{"formula": "SrPt5", "sg": "#191", "case": "+2.4% biaxial strain in the (10-10) plane, other dimensions held", "xc": "CHGNet 0.3.0 (machine-learned potential)", "lowest optical phonon at the zone centre (negative if imaginary) [cm⁻¹]": 52.11}
{"formula": "chalcopyrite CuInTe2", "case": "-1% biaxial strain in the (110) plane", "xc": "DFT-PBEsol", "lowest optical phonon at the zone centre (negative if imaginary) [cm⁻¹]": 46.61}
{"formula": "InAl4SbAs4", "sg": "#160", "case": "+0.5% biaxial strain in the (11-20) plane", "xc": "DFT-r2SCAN", "lowest optical phonon at the zone centre (negative if imaginary) [cm⁻¹]": 39.99}
{"formula": "chalcopyrite CdSnP2", "xc": "DFT-r2SCAN", "lowest optical phonon at the zone centre (negative if imaginary) [cm⁻¹]": 59.72}
{"formula": "Al4PAsSb2", "sg": "#160", "xc": "DFT-HSE06", "lowest optical phonon at the zone centre (negative if imaginary) [cm⁻¹]": 47.59}
{"formula": "NbNi6Sn", "sg": "P4/mmm", "xc": "DFT-PBEsol", "lowest optical phonon at the zone centre (negative if imaginary) [cm⁻¹]": 122.5}
{"formula": "HfTiSi4C6", "sg": "Cm", "xc": "DFT-PBEsol", "lowest optical phonon at the zone centre (negative if imaginary) [cm⁻¹]": 133.5}
{"formula": "CsRbLi4Cl6", "sg": "#12", "xc": "DFT-PBEsol", "lowest optical phonon at the zone centre (negative if imaginary) [cm⁻¹]": 36.95, "mean electronic relative permittivity": 2.769, "long-wavelength refractive index (mean over directions)": 1.664}
{"formula": "Zr4GaSi", "sg": "#97", "xc": "DFT-HSE06", "lowest optical phonon at the zone centre (negative if imaginary) [cm⁻¹]": 110.5}
{"formula": "SrLa2Hg3", "sg": "#123", "case": "+1.5% shear strain between [100] and [001]", "xc": "DFT-r2SCAN", "lowest optical phonon at the zone centre (negative if imaginary) [cm⁻¹]": 39.00}
{"formula": "RbCrF6", "sg": "#148", "xc": "DFT-HSE06", "lowest optical phonon at the zone centre (negative if imaginary) [cm⁻¹]": -180.2}
{"formula": "CoAu5", "sg": "#65", "xc": "DFT-PBEsol", "remark": "not the ground state", "lowest optical phonon at the zone centre (negative if imaginary) [cm⁻¹]": 67.78}
{"formula": "Pd4AuSn", "sg": "#12", "case": "-1.5% uniaxial strain along [001]", "xc": "DFT-r2SCAN", "lowest optical phonon at the zone centre (negative if imaginary) [cm⁻¹]": 92.59}
{"formula": "2H-NbS2", "sg": "P63/mmc", "case": "+2.4% biaxial strain in the (0001) plane", "xc": "rVV10", "lowest optical phonon at the zone centre (negative if imaginary) [cm⁻¹]": 32.64}
{"formula": "Ca2Pd2CoNiP4", "sg": "#21", "xc": "DFT-PBEsol", "lowest optical phonon at the zone centre (negative if imaginary) [cm⁻¹]": 103.1}
{"formula": "Zr2SiGeO8", "sg": "I-4m2", "xc": "DFT-PBEsol", "lowest optical phonon at the zone centre (negative if imaginary) [cm⁻¹]": 113.2}
{"formula": "C6Br4O6Ru2", "sg": "C2/m", "case": "at 0.5 GPa", "xc": "PET-OMat-S+D3(BJ) (machine-learned potential)", "lowest optical phonon at the zone centre (negative if imaginary) [cm⁻¹]": 32.14}
{"formula": "Sc2HfN3", "sg": "P-3m1", "xc": "DFT-HSE06", "lowest optical phonon at the zone centre (negative if imaginary) [cm⁻¹]": 144.3}
{"formula": "LiCa4P3N6", "sg": "#229", "case": "on the lattice of LiCa4B3N6", "xc": "SevenNet-0 (machine-learned potential)", "lowest optical phonon at the zone centre (negative if imaginary) [cm⁻¹]": -327.6}
{"formula": "GeO2", "sg": "P-3m1", "xc": "DFT (LDA)", "lowest optical phonon at the zone centre (negative if imaginary) [cm⁻¹]": 417.4}
{"formula": "NaBHfO4", "sg": "#82", "xc": "DFT-PBEsol", "lowest optical phonon at the zone centre (negative if imaginary) [cm⁻¹]": 118.8}
{"formula": "NaO2Cl", "sg": "C2/c", "case": "+0.5% uniaxial strain along [001]", "xc": "DFT-PBEsol", "lowest optical phonon at the zone centre (negative if imaginary) [cm⁻¹]": 65.55, "mean electronic relative permittivity": 2.680, "long-wavelength refractive index (mean over directions)": 1.637}
{"formula": "c-Zr3N4", "sg": "#220", "case": "+2% biaxial strain in the (001) plane", "xc": "DFT-HSE06", "lowest optical phonon at the zone centre (negative if imaginary) [cm⁻¹]": 118.8}
{"formula": "NbPd", "sg": "Pmma", "xc": "MACE-MPA-0 (machine-learned potential)", "lowest optical phonon at the zone centre (negative if imaginary) [cm⁻¹]": 46.48}